Calculated properties

Ge4SSeTe2 in R3m, -1.5% biaxial strain in the (0001) plane, other dimensions held by PET-OMat-S (machine-learned potential) -> lowest optical-branch frequency at the BZ center (negative for an imaginary mode) 43.03 cm^-1
Cs2F6NaZn in Fm-3m, at 4 GPa by optPBE-vdW -> lowest optical-branch frequency at the BZ center (negative for an imaginary mode) 86.14 cm^-1
Al3NiRu2 in P4/mmm by HSE06 hybrid DFT -> lowest optical-branch frequency at the BZ center (negative for an imaginary mode) 122.4 cm^-1
AgF2H in P63/mmc, +3% shear strain between [1-100] and [0001] by r2SCAN meta-GGA -> lowest optical-branch frequency at the BZ center (negative for an imaginary mode) 17.59 cm^-1, mean clamped-ion dielectric constant 2.299, directionally averaged long-wavelength refractive index 1.516
Cu2O3Si in Cmc21, +1.6% biaxial strain in the (100) plane, other dimensions held by PET-MAD-S 1.6+D3(BJ) (machine-learned potential) -> lowest optical-branch frequency at the BZ center (negative for an imaginary mode) 61.27 cm^-1
AgSbSr2 in R-3m by r2SCAN meta-GGA -> lowest optical-branch frequency at the BZ center (negative for an imaginary mode) 61.40 cm^-1
Cu4Ni2Sn3Sb3 in R32, +3% biaxial strain in the (11-20) plane by DFT (PBEsol) -> lowest optical-branch frequency at the BZ center (negative for an imaginary mode) 73.83 cm^-1
AgSn2 in Fm-3m, +1.6% biaxial strain in the (111) plane by PBEsol+D3(BJ) -> lowest optical-branch frequency at the BZ center (negative for an imaginary mode) 105.7 cm^-1
ordered In0.25Al0.75As in P3m1 by DFT (PBEsol) -> lowest optical-branch frequency at the BZ center (negative for an imaginary mode) 41.35 cm^-1
Al3As4Ga2InSb2 in Cm, -1.5% uniaxial strain along [100] by DFT (PBEsol) -> lowest optical-branch frequency at the BZ center (negative for an imaginary mode) 37.80 cm^-1
AsGaIn2Sb2 in P3m1, +1.5% biaxial strain in the (0001) plane by r2SCAN meta-GGA -> lowest optical-branch frequency at the BZ center (negative for an imaginary mode) 25.90 cm^-1
Hf3S3Se2Te in R3 by r2SCAN+D3(BJ) -> lowest optical-branch frequency at the BZ center (negative for an imaginary mode) 59.72 cm^-1
BaBiO6Pt in P312, +0.5% uniaxial strain along [11-20] by MACE-MPA-0 (machine-learned potential) -> lowest optical-branch frequency at the BZ center (negative for an imaginary mode) 74.34 cm^-1
Ga2LaMgNi2 in P-3m1 by r2SCAN meta-GGA -> lowest optical-branch frequency at the BZ center (negative for an imaginary mode) 96.69 cm^-1
FH2K2Rb in I4/mmm, +1.5% biaxial strain in the (001) plane, other dimensions held by r2SCAN meta-GGA -> lowest optical-branch frequency at the BZ center (negative for an imaginary mode) 59.62 cm^-1, mean clamped-ion dielectric constant 2.373, directionally averaged long-wavelength refractive index 1.540, extraordinary minus ordinary refractive index 0.002
BiGeV in I4mm by HSE06 hybrid DFT -> lowest optical-branch frequency at the BZ center (negative for an imaginary mode) 72.71 cm^-1
Cd3SeTe3Zn in R3m by Stillinger-Weber (force field) -> lowest optical-branch frequency at the BZ center (negative for an imaginary mode) 39.60 cm^-1
Hf2Pb3Zr in Cmmm by DFT (PBEsol) -> lowest optical-branch frequency at the BZ center (negative for an imaginary mode) 48.60 cm^-1
Al3As6Ga2In in P3m1, +3% biaxial strain in the (0001) plane by DFT (PBEsol) -> lowest optical-branch frequency at the BZ center (negative for an imaginary mode) 33.91 cm^-1
Cu4K4S3Se in Imm2, +1.2% biaxial strain in the (010) plane by HSE06 hybrid DFT -> lowest optical-branch frequency at the BZ center (negative for an imaginary mode) 57.22 cm^-1
SrHfF6 in Fm-3m by DFT (PBEsol) -> lowest optical-branch frequency at the BZ center (negative for an imaginary mode) 29.48 cm^-1, mean clamped-ion dielectric constant 1.901, directionally averaged long-wavelength refractive index 1.379, extraordinary minus ordinary refractive index 0.000
FeNb10Re in I4/mmm by r2SCAN meta-GGA -> lowest optical-branch frequency at the BZ center (negative for an imaginary mode) 72.12 cm^-1
CsNa2O8P2Sc in P-3m1 by SevenNet-l3i5 (machine-learned potential) -> lowest optical-branch frequency at the BZ center (negative for an imaginary mode) -133.4 cm^-1
F6O2PPt in Cmmm by rVV10 -> lowest optical-branch frequency at the BZ center (negative for an imaginary mode) -315.9 cm^-1
AlIrTa in I4mm by HSE06 hybrid DFT -> lowest optical-branch frequency at the BZ center (negative for an imaginary mode) 136.0 cm^-1
NOTa in I41md by DFT (PBEsol) -> lowest optical-branch frequency at the BZ center (negative for an imaginary mode) 96.22 cm^-1, mean clamped-ion dielectric constant 7.487, directionally averaged long-wavelength refractive index 2.736
GaP3Sb2 in R3, on the lattice of In2GaP3 by r2SCAN meta-GGA -> lowest optical-branch frequency at the BZ center (negative for an imaginary mode) -64.29 cm^-1
CGa3N3Sn in Pm by r2SCAN+D3(BJ)-ATM -> lowest optical-branch frequency at the BZ center (negative for an imaginary mode) 113.2 cm^-1
Al2P4SiZn in I-42m, on the lattice of ZnGa2SiP4 by MACE-MPA-0+D3(BJ) (machine-learned potential) -> lowest optical-branch frequency at the BZ center (negative for an imaginary mode) 115.9 cm^-1
ordered AlSe0.5S0.5 in Pmn21 by DFT (PBEsol) -> lowest optical-branch frequency at the BZ center (negative for an imaginary mode) 58.59 cm^-1, mean clamped-ion dielectric constant 6.550, direction-averaged lattice contribution to the thermal conductivity at 300 K 8.171 W m⁻¹ K⁻¹, isotopically pure lattice thermal conductivity κ_pure at 300 K, averaged over x, y and z 8.370 W m⁻¹ K⁻¹, directionally averaged long-wavelength refractive index 2.559
AuV8 in I4/mmm, +1% biaxial strain in the (001) plane by PET-OMat-S (machine-learned potential) -> lowest optical-branch frequency at the BZ center (negative for an imaginary mode) 102.6 cm^-1
MoReV2 in F-43m, on the lattice of V2MoCr by HSE06 hybrid DFT -> lowest optical-branch frequency at the BZ center (negative for an imaginary mode) 242.6 cm^-1